compound; symmetry; functional; result
Y5RhSe4; I4/mmm; HSE; calculated energy band gap 0.00 eV
Rb3NiO2; P42/mnm; r2SCAN + spin-orbit coupling; "μ_orb of Ni (spins ∥ c) 0.043 μB; μ_orb of O (spins ∥ c) 0.000 μB; nickel orbital moment m_orb for S ∥ a 0.059 μB; oxygen orbital moment m_orb for S ∥ a 0.004 μB"